{"formula": "bulk ZnF2", "sg": "P42/mnm", "case": "etch reaction ZnF2(s) + 2 CF3COOH(g) → Zn(CF3COO)2(g) + 2 HF(g)", "xc": "RPBE//r2SCAN+rVV10", "remark": "only r2SCAN+rVV10 has a lab check's verdict", "energy of the overall reaction per atom removed [eV]": 1.13}
{"formula": "bare bixbyite Y2O3(111) surface", "case": "reaction Y* + 3 HCl(g) + CH3CN(g) → Y vacancy holding 3 H + YCl3(CH3CN)(g) at a top Y atom (originally bonded to 5 O), 1.94 nm² cell", "xc": "RPBE//r2SCAN+rVV10", "remark": "not checked against measurements", "energy of the overall reaction per atom removed [eV]": -1.78}
{"formula": "fluorinated α-Al2O3(0001), with 15.3 F per nm²", "case": "reaction Al* + 3 F* + 3 NH3(g) → Al vacancy + Al(NH2)3(g) + 3 HF(g) at a top Al atom (originally bonded to 3 O and 3 F), 1.37 nm² cell", "xc": "ωB97M-V//r2SCAN+rVV10", "remark": "r2SCAN+rVV10 missed its lab check on which materials etch", "energy of the overall reaction per atom removed [eV]": 7.60}
{"formula": "HfF4 surface with (-111) orientation", "case": "reaction Hf* + 4 F* + 3 Si(CH3)3(OCH3)(g) → Hf vacancy + HfF(OCH3)3(g) + 3 SiF(CH3)3(g) at a top Hf atom (originally bonded to 6 F), 1.78 nm² cell", "xc": "HSE06-D3(BJ)//r2SCAN+rVV10", "remark": "r2SCAN+rVV10 missed its lab check on which materials etch", "energy of the overall reaction per atom removed [eV]": 2.45}
{"formula": "NiF2 in its bulk form", "sg": "P42/mnm", "case": "etch reaction NiF2(s) + NH3(g) → NiF2(NH3)(g)", "xc": "rev-vdW-DF2//r2SCAN+rVV10", "remark": "only r2SCAN+rVV10 has a lab check's verdict", "energy of the overall reaction per atom removed [eV]": 1.41}
{"formula": "alpha-AlF3 (01-12), 6-fold coordinated site", "case": "reaction Al* + 3 F* + 3 HNMe2(g) → Al vacancy + Al(NMe2)3(g) + 3 HF(g) at a top Al atom (originally bonded to 6 F), 1.92 nm² cell", "xc": "HSE06-D3(BJ)//r2SCAN+rVV10", "remark": "r2SCAN+rVV10 missed its lab check on which materials etch", "energy of the overall reaction per atom removed [eV]": 8.28}
{"formula": "ScF3 (100) facet at its site of sixfold coordination", "case": "reaction Sc* + 3 F* + 2 H(Me2amd)(g) → Sc vacancy + ScF(Me2amd)2(g) + 2 HF(g) (Me2amd = N,N'-dimethylacetamidinate) at a top Sc atom (originally bonded to 6 F), 1.62 nm² cell", "xc": "HSE06-D3(BJ)//r2SCAN+rVV10", "remark": "r2SCAN+rVV10 missed its lab check on which materials etch; includes a rearrangement of the surface; the vacancy's form may be peculiar to r2SCAN+rVV10", "energy of the overall reaction per atom removed [eV]": 5.34}
{"formula": "amorphous ZrF4", "case": "reaction Zr* + 4 F* + 2 HNMe2(g) → Zr vacancy + ZrF2(NMe2)2(g) + 2 HF(g) at a top Zr atom (originally bonded to 6 F), 1.39 nm² cell", "xc": "ωB97M-V//r2SCAN+rVV10", "remark": "r2SCAN+rVV10 missed its lab check on which materials etch; one site of one small amorphous model", "energy of the overall reaction per atom removed [eV]": 5.32}
{"formula": "PbF2 in its bulk form", "sg": "Fm-3m", "case": "etch reaction PbF2(s) + HNMe2(g) → PbF(NMe2)(g) + HF(g)", "xc": "RPBE//r2SCAN+rVV10", "remark": "only r2SCAN+rVV10 has a lab check's verdict", "energy of the overall reaction per atom removed [eV]": 2.21}
{"formula": "SnF4 surface with (001) orientation", "case": "reaction Sn* + 4 F* + 2 Si(CH3)3(OCH3)(g) → Sn vacancy + SnF2(OCH3)2(g) + 2 SiF(CH3)3(g) at a top Sn atom (originally bonded to 6 F), 1.65 nm² cell", "xc": "RPBE//r2SCAN+rVV10", "remark": "r2SCAN+rVV10 missed its lab check on which materials etch", "energy of the overall reaction per atom removed [eV]": 0.81}
{"formula": "SrF2(111)", "case": "reaction Sr* + 2 F* + TMEDA(g) → Sr vacancy + SrF2(TMEDA)(g) (TMEDA = tetramethylethylenediamine) at a top Sr atom (originally bonded to 7 F), 1.29 nm² cell", "xc": "HSE06-D3(BJ)//r2SCAN+rVV10", "remark": "not checked against measurements", "energy of the overall reaction per atom removed [eV]": 5.17}
{"formula": "bulk InF3", "sg": "R-3c", "case": "etch reaction InF3(s) + Hdmae(g) → InF2(dmae)(g) + HF(g) (dmae = 2-dimethylaminoethoxide)", "xc": "ωB97M-V//r2SCAN+rVV10", "remark": "only r2SCAN+rVV10 has a lab check's verdict", "energy of the overall reaction per atom removed [eV]": 2.62}